Ta(110) (clean surface), surface Ta atom (bonded to 10 Ta, and to 2 C of the adsorbate; 0.1 Å above the adsorbate-free surface's top heavy atom) beside reacted GaMe3 (split into CH3Ga (on Ta) and 2 × CH3 (on Ta)), adsorbate coverage of 0.81 per nm² / r²SCAN+rVV10 (remark: other products may be lower) / shortest bond length Ta-Ta: 2.81 Å / longest bond length Ta-Ta: 3.31 Å / bond length Ta-C (to the adsorbate): 2.45 Å